First-principles data

GGA-PBEsol run on tetragonal intermetallic ScNi2Ag (space group No. 123) finished: bulk modulus K = 147 GPa
SevenNet-l3i5 (machine-learned potential) run on monoclinic intermetallic Sc4FeBi (space group No. 15) finished: bulk modulus K = 50 GPa